First-principles data

According to r²SCAN, hexagonal Al3 Au1 Ir1 Ni1 Zr3 [P-6] has a D(EF) with spin-orbit interaction of 0.25 per eV per atom.